With DFT-PBE, we obtain for PtZnSi2 (P-3m1, #164) a DOS(E_F) of 0.437 states/eV per atom and an average electron speed at the Fermi level of 7.199 10⁵ m/s.
Calculations on SrPbZrNbO6 (I-4, #82) with DFT-PBEsol yield a DOS(E_F) of 0.338 states/eV per atom.
Calculations on Mn2AsBr (P3m1, #156) (under an applied pressure of 2 GPa) with rVV10 yield a DOS(E_F) of 0.519 states/eV per atom, an average electron speed at the Fermi level of 1.632 10⁵ m/s and a max. atomic spin moment m_s of 3.322 Bohr magnetons.
With TPSS, we obtain for Ag4AuNiSn2 (P-4m2, #115) (in the unit cell of Ag4CuNiSn2) (remark: doubtful) a DOS(E_F) of 0.389 states/eV per atom.